PBEsol at r2SCAN's lattice predicts that the (O_i–P_Si) defect complex in β-silicon nitride (charge -1, Cs symmetry, local vibrational mode: the 2nd highest of 2 found about its light atoms, mostly of atoms other than the defect's P and O, in a phonon gap) (remark: its lab check passed, but had no case like this) has a harmonic wavenumber of 795 cm-1. HSE06 on r2SCAN geometries predicts that an O atom (bonded to 3 In and 1 Zn; 3.48 Å from the defect) at an O vacancy (charge +2; the missing O was bonded to 2 In and 1 Ga; nearest metals In at 2.2 Å, Ga at 2.9 Å, Zn at 3.2 Å, In at 3.4 Å and Ga at 3.8 Å) in amorphous In-Ga-Zn oxide (In:Ga:Zn = 2:1:1) (remark: such values missed their lab check; a learned potential made the glass) has a quadrupole coupling C_Q of ¹⁷O of 2.25 MHz. PBE0-D3(BJ) on r2SCAN+rVV10 geometries gives the reaction Si-O + H2O → Si-OH + H-O of one molecule with one Si-O bond in a-SiO2 (normal density, bond-switching model) (one site chosen for a low-lying TS, d(Si–O) = 1.62 Å, ∠Si–O–Si = 122°, 4 O on the attacked Si, 2 Si on the leaving O) (remark: not checked against measurements; the glass is a bond-switching model) an energy of the molecule beside the bond before it reacts (relative to the free gas and the empty glass) of -0.53 eV. rev-vdW-DF2//r2SCAN+rVV10 gives the reaction H2Se(g) → SeH* + H* (dissociative adsorption) at the two atoms of one dimer (bare Ge and bare Ge) on otherwise H-terminated Ge(001)-(2×1) (2.56 nm² supercell) (remark: r2SCAN+rVV10 missed its lab check on barriers) an activation barrier (from the adsorbed state) of 0.13 eV, a transition-state energy (relative to the separated reactants) of -0.51 eV and a reverse barrier of 1.18 eV. PBEsol ΔSCF on r2SCAN+rVV10 geometries predicts that a surface Ga atom (bonded to 4 O, and to F of the adsorbate; 1.5 Å below the adsorbate-free surface's top heavy atom) beside reacted F2 (split into F (on Ga and Zn) and F (on Ga)) on a-InGaZnO4 functionalized with OH at 6.9 groups/nm² (at a coverage of 0.86/nm²) (remark: its lab check passed, but had no case like this; one small patch, and a learned potential made the glass; the surface is metastable, as it has a lower form; its calibration, in a metal, may not carry over; other products may be lower) has a core-level Ga 2p3/2 binding energy (from the vacuum level of the adsorbate-free surface, calibrated to one measured line) of 1122.34 eV. LAK on r2SCAN geometries gives a Ga atom (bonded to 4 O; to 5 O without the defect; 2.01 Å from the defect) at an O vacancy (charge +2; the missing O was bonded to 1 In and 2 Ga; nearest metals Ga at 2.0 Å, In at 2.1 Å, Ga at 2.3 Å, Zn at 2.7 Å and In at 3.4 Å) in amorphous In-Ga-Zn oxide (In:Ga:Zn = 3:1:1) (remark: such values missed their lab check; a learned potential made the glass) a quadrupole coupling C_Q of ⁷¹Ga of 27.9 MHz. HSE06 on r2SCAN geometries gives an O atom (of a hydroxyl; neighbours Zn at 2.05 Å (which has 4 O), Zn at 2.23 Å (4 O), In at 2.29 Å (6 O), Zn at 2.44 Å (5 O); H at 0.972 Å; 0.97 Å from the defect) at interstitial H (charge +1; as a hydroxyl; nearest metals Zn at 2.4 Å, Zn at 2.6 Å, Zn at 2.6 Å, In at 2.7 Å and Zn at 2.8 Å) in amorphous indium-zinc oxide (1:2 In:Zn) (remark: such values missed their lab check; a learned potential made the glass) a quadrupole coupling C_Q of ¹⁷O of -6.09 MHz and a field-gradient asymmetry η of 0.28. r2SCAN + Landauer transport predicts that the CsCl-type NiAl(110) / one sheet of graphene / CsCl-type NiAl(110) junction (listed from the bottom up, matched at 8:18:8 surface cells, strained by up to 1.4%, close-packed rows parallel, taking the sheet's zigzag rows) (remark: this method missed its lab check on sharp joins of pure metals; an idealized interface; a lower structure may exist) has a specific resistance of 33.7 fΩ m², a mean electron reflection probability of 97.2 % and a Landauer conductance per area of 0.02880 ×10¹⁵ S/m². harmonic transition-state theory on rev-vdW-DF2 predicts that Ru(CH2CHCHCH2)(a) → Ru(CH2CHCHCH)(a) + H(a) on the Ru(0001) facet (remark: this method missed its lab check on barriers) has a log10 of the forward rate constant in s⁻¹ (200 °C) of 10.6, a log10 of the forward rate constant in s⁻¹ (300 °C) of 11.1, a log10 of the forward rate constant in s⁻¹ (400 °C) of 11.4 and a log10 of the backward rate constant in s⁻¹ (300 °C, per site at unit coverages) of 7.6. rev-vdW-DF2 predicts that the reaction CCCHO* + O* → CCCO* + OH* on Rh(211) (remark: not checked against measurements) has a reaction energy (each species adsorbed separately) of -0.52 eV. DFT (r2SCAN) predicts that the Σ3 (33-2)/(-1 -1 14)[1-10] asymmetric tilt grain boundary in bcc Ta (remark: not checked against measurements) has a work of separation to the crystal's plain, relaxed faces of 4.89 J/m² and a work of cleaving the perfect crystal on the boundary's planes of 5.69 J/m². RPBE on rescaled r2SCAN geometries gives a free-standing 0.68 nm thick (110) film of Ir in Fm-3m (5 atomic layers, 300 K, current along [1-10]) (remark: not checked against measurements; functionals differ widely on its moments) a ballistic conductance per width (Fermi level shifted by -0.2 eV) of 12.5 G₀/nm, a ballistic conductance per width (Fermi level shifted by -0.1 eV) of 14.0 G₀/nm, a ballistic conductance per width (Fermi level shifted by +0.1 eV) of 13.9 G₀/nm and a ballistic conductance per width (Fermi level shifted by +0.2 eV) of 14.4 G₀/nm. detailed balance with unit sticking on r2SCAN+rVV10//rev-vdW-DF2 predicts that Mo(CH2CHCH2)Cp(CO)2 adsorbed on Mo(111) (remark: the same calculation in rev-vdW-DF2 missed its lab check on binding energies; some starts fell apart, so it may be short-lived) has a log10 of the desorption rate constant in s⁻¹ (200 °C) of -29.0, a log10 of the desorption rate constant in s⁻¹ (300 °C) of -20.4 and a log10 of the desorption rate constant in s⁻¹ (400 °C) of -14.3. transition-state theory on HSE06-D3(BJ)//r2SCAN+rVV10 predicts that the reaction AsH3(g) → AsH2* + H* (dissociative adsorption) at the two atoms of one dimer (bare Si and bare Si) on clean Si(001)-(2×1) with one subsurface Sb atom just below the reaction site (2.36 nm² supercell) (remark: r2SCAN+rVV10 missed its lab check on barriers; its electronic state is in doubt) has a log10 of the rate of crossing the barrier in s⁻¹ (from the gas at 1 Torr, per free site, 600 °C) of 4.5, a log10 of the rate of crossing the barrier in s⁻¹ (from the gas at 1 Torr, per free site, 800 °C) of 4.2, a log10 of the rate of crossing the barrier in s⁻¹ (from the gas at 1 Torr, per free site, 1000 °C) of 4.0, a log10 of the rate constant of crossing the barrier in s⁻¹ (from the adsorbed state, 400 °C) of 7.3, a log10 of the rate constant of crossing the barrier in s⁻¹ (from the adsorbed state, 600 °C) of 8.6 and a log10 of the rate constant of crossing the barrier in s⁻¹ (from the adsorbed state, 800 °C) of 9.4. r2SCAN with semicore states predicts that a Zn atom (bonded to 4 O at 1.90 to 1.98 Å) in amorphous In-Zn oxide (In:Zn = 1:5) (defect-free, quenched sample 1) (remark: such values missed their lab check; a learned potential made the glass) has a quadrupole coupling C_Q of ⁶⁷Zn of 16.5 MHz. transition-state theory on HSE06-D3(BJ)//r2SCAN+rVV10 with a CCSD(T) cluster correction predicts that the reaction O-H* + AlCl3 → O-AlCl2* + HCl (first ligand exchange) on Si(100)-(2×1) fully terminated by H–Si–Si–OH dimers, all oriented the same way along the row (cell area 1.18 nm²) (remark: r2SCAN+rVV10 missed its lab check on barriers) has a log10 of the rate constant of crossing the barrier in s⁻¹ (from the adsorbed state, 100 °C) of -0.7, a log10 of the rate constant of crossing the barrier in s⁻¹ (from the adsorbed state, 200 °C) of 2.1, a log10 of the rate constant of crossing the barrier in s⁻¹ (from the adsorbed state, 300 °C) of 3.9 and a log10 of the rate constant of crossing the barrier in s⁻¹ (from the adsorbed state, 400 °C) of 5.2.